Calculated properties

rev-vdW-DF2 predicts that the band of the antisymmetric C-H stretch of CH3 bonded to C (one mode per cell) at the reacting site before the step Et* + H* → C2H6 (earlier: C2H6 dissociates at a bond to H) on clean Mo(110) surface (1.1 nm² per periodic cell) (remark: such values missed their lab check in r2SCAN+rVV10) has a harmonic frequency ω of 3030 cm⁻¹.
rev-vdW-DF2 predicts that the band of the umbrella of CH3 bonded to C (mixed with the C-C stretch of CH bonded to two C and Ru; bend of CH bonded to two C and Ru; one mode per cell) at the reacting site after the step Ru(EtCp)2 → C14H17Ru* + H* (Ru(EtCp)2 dissociates at a C-H bond of an ethyl's CH3) on Ir(111), with a quarter layer of O in fcc hollows (2×2) (1.0 nm² per periodic cell) (remark: such values missed their lab check in r2SCAN+rVV10; the product may have lower forms) has a harmonic frequency ω of 1357 cm⁻¹.
r2SCAN+rVV10 predicts that the band of the antisymmetric Zr-O stretch of O bonded to Hf and three Zr (mixed with the Zr-O stretch of O bonded to Hf and two Zr; one mode per cell) at the reacting site after the step HfCl3* → HfCl2* + Cl* (earlier: HfCl4 dissociates at its bond to Cl) on (-111)-oriented monoclinic ZrO2 with a bare surface (1.3 nm² per periodic cell) (remark: such values missed their lab check in r2SCAN+rVV10; the product may have lower forms; less sure, as it couples to atoms that were held) has a harmonic frequency ω of 535 cm⁻¹.
PBEsol gives the band of the symmetric C-H stretch of CH2 bonded to C and N (mixed with the symmetric C-H stretch of CH3 bonded to C; 2 modes per cell) at the reacting site after the step O-SiMe3* + SiH2(NEt2)2 → O-SiH2(NEt2)* + SiMe3(NEt2) (earlier: SiMe3(NMe2) binds at O-H and loses NMe2 as HNMe2) on Q³ α-cristobalite SiO2(101) surface (4.9 SiOH nm⁻²) (1.6 nm² per periodic cell) (remark: such values missed their lab check in r2SCAN+rVV10; the product may have lower forms) an intensity-weighted band centre (harmonic) of 2951 cm⁻¹.
rev-vdW-DF2 predicts that the band of the skeletal bend at Si bonded to four O (mixed with the skeletal bend at O bonded to C and Si; the lower in wavenumber of 2 such; 5 modes per cell) at the reacting site after the step O-H* + Si(OEt)4 → O-Si(OEt)3* + EtOH on amorphous InGaZnO4 with 6.9 OH per nm² (1.2 nm² cell) (remark: such values missed their lab check in r2SCAN+rVV10; one small patch, and a learned potential made the glass; the product may have lower forms; less sure, as it couples to atoms that were held) has an intensity-weighted band centre (harmonic) of 375 cm⁻¹.
PBEsol at r2SCAN's lattice predicts that interstitial H in theta-Al2O3 (C2/m) (charge -1, Cs symmetry, local vibrational mode: the highest of 3, an asymmetric Al-H-Al stretch) has a harmonic frequency ω of 1978 cm⁻¹.
rev-vdW-DF2 predicts that the band of the scissor of NH2 bonded to Si (4 modes per cell) at the reacting site before the step N-H* + Hf(NMe2)4 → N-Hf(NMe2)3* + HNMe2 on β-phase Si3N4 (10-10) surface with areal densities of 4.5 NH2/nm² and 4.5 NH/nm² (1.3 nm² per periodic cell) (remark: such values missed their lab check in r2SCAN+rVV10) has an intensity-weighted band centre (harmonic) of 1540 cm⁻¹.
r2SCAN predicts that a substitutional Na impurity at the Cd site adjacent to the H interstitial in zinc-blende CdTe (F-43m, No. 216) (charge 0, C3v symmetry, local vibrational mode: the 4th highest of 4, mostly of atoms other than the defect's H and Na, 2-fold degenerate) (remark: may lie within the host's longitudinal optical band) has a harmonic frequency ω of 161 cm⁻¹.
PBEsol predicts that the band of the antisymmetric W-F stretch of F bonded to Ru and W (one mode per cell) at the reacting site after the step WF6 → WF5* + F* on Ru(0001) with a (2×2) O adlayer at quarter-monolayer coverage in hcp hollows (1.0 nm² per periodic cell) (remark: such values missed their lab check in r2SCAN+rVV10; the product may have lower forms) has a harmonic frequency ω of 465 cm⁻¹.
r2SCAN+rVV10 gives the band of the symmetric Ge-Cl stretch of Cl bonded to Ge (mixed with the Ge-Si stretch of Si bonded to Ge and three Si; motion of the slab's own bonds; one mode per cell) at the reacting site after the step GeCl4(g) → GeCl3* + Cl* (at two bonded surface atoms (bare Si and bare Si)) on otherwise H-saturated Si(110) surface (1.3 nm² per periodic cell) (remark: the product may have lower forms; less sure, as it couples to atoms that were held) a harmonic frequency ω of 413 cm⁻¹ and a vibrational wavenumber in the harmonic approximation with hydrogen exchanged for deuterium of 411 cm⁻¹.
r2SCAN gives Ta on Hf's site next to interstitial H in monoclinic HfO2 (P21/c) (charge -1, C1 symmetry, local vibrational mode: the 2nd highest of 3) a harmonic frequency ω of 1298 cm⁻¹ and a harmonic wavenumber with deuterium substituted for the hydrogen atom of the defect of 943 cm⁻¹.
RPBE at r2SCAN's lattice predicts that a substitutional Cl impurity at the C site adjacent to a substitutional P impurity at the Si site in 4H-CSi (4H polytype, charge 0, Cs symmetry, local vibrational mode: the 2nd highest of 3, mostly of atoms other than the defect's P, in a phonon gap) (remark: its lab check passed, but had no case like this) has a harmonic frequency ω of 662 cm⁻¹.
r2SCAN gives a substitutional Cl impurity at the S site adjacent to a substitutional O impurity at the S site in 2H-MoS2 (2H polytype, at the measured lattice, charge 0, Cs symmetry, local vibrational mode: the 3rd highest of 3) (remark: may lie within the host's longitudinal optical band) a harmonic frequency ω of 499 cm⁻¹.
rev-vdW-DF2 gives the band of the scissor of NH2 bonded to Al (mixed with the scissor of NH2 bonded to Hf; 4 modes per cell) at the reacting site before the step N-H* + N-Hf(NH2)3* → (N)2Hf(NH2)2* + NH3 (earlier: HfCl4 binds at N-H and loses Cl as HCl, then NH3 replaces the grafted group's Cl with NH2, releasing HCl (three times)) on AlN(10-10), with one NH2 on each top Al and one H on each top N (0.9 nm² cell) an intensity-weighted band centre (harmonic) of 1521 cm⁻¹.
RPBE at r2SCAN's lattice gives a substitutional Mg impurity at the In site adjacent to a substitutional N impurity at the O site in bixbyite In2O3 (charge +1, C1 symmetry, local vibrational mode: the highest of 2, mainly a stretch of O-N) (remark: its lab check passed, but had no case like this) a harmonic frequency ω of 993 cm⁻¹.
HSE06 at r2SCAN's lattice gives a substitutional Mg impurity at the Zn site adjacent to a substitutional Si impurity at the Zn site in wurtzite OZn (charge +2, Cs symmetry, local vibrational mode: the 3rd highest of 9 found about its light atoms) (remark: its lab check passed, but had no case like this; further local modes may be missing) a harmonic frequency ω of 838 cm⁻¹.
PBEsol predicts that a substitutional N atom adjacent to the F interstitial in diamond-cubic Ge (at the measured lattice, charge 0, C1 but nearly Cs symmetry, local vibrational mode: the 3rd highest of 4) (remark: the structure may be metastable in r2SCAN) has a harmonic frequency calculated in the 64-atom host supercell with one k-point of 539 cm⁻¹.
PBEsol at r2SCAN's lattice gives a substitutional Si impurity at the Y site adjacent to an O interstitial in cubic O3Y2 (Ia-3, No. 206) (charge +1, C1 symmetry, local vibrational mode: the 3rd highest of 5) (remark: its lab check passed, but had no case like this) a harmonic frequency ω of 835 cm⁻¹.
rev-vdW-DF2 predicts that the band of the C-H stretch of CH3 bonded to N (the lower in wavenumber of 2 such; one mode per cell) at the reacting site after the step SiMe3(NMe2) → SiMe3* + NMe2* on bare InAs(110) (1.6 nm² cell) (remark: the product may have lower forms) has a harmonic frequency ω of 2810 cm⁻¹.
r2SCAN predicts that a substitutional Be impurity at the Ga site adjacent to the H interstitial in zinc-blende GaSb (F-43m, No. 216) (charge 0, C3v symmetry, local vibrational mode: the 2nd highest of 4, 2-fold degenerate) (remark: less sure, as it changed much with one k-point) has a harmonic frequency ω of 483 cm⁻¹.
HSE06 at r2SCAN's lattice predicts that a substitutional Hf impurity at the La site adjacent to a substitutional Si impurity at the La site in hexagonal La2O3 (charge +2, at a 4-fold site of O, C1 but nearly Cs symmetry, local vibrational mode: the 3rd highest of 4 found about its light atoms, mainly a stretch of O-Si) (remark: its lab check passed, but had no case like this) has a harmonic frequency ω of 826 cm⁻¹.
r2SCAN predicts that a substitutional Hf impurity at the Ge site adjacent to a substitutional Si impurity at the Ge site in alpha-quartz GeO2 (P3121, No. 152) (charge 0, C1 symmetry, local vibrational mode: the 5th highest of 9, in a phonon gap) (remark: its lab check passed, but had no case like this) has a harmonic frequency ω of 677 cm⁻¹, a harmonic vibrational frequency with silicon-30 substituted for the defect's silicon-28 atom of 669 cm⁻¹ and a harmonic frequency ω with an O atom 1.62 Å away from the defect's Si labeled as ¹⁸O instead of ¹⁶O of 669 cm⁻¹.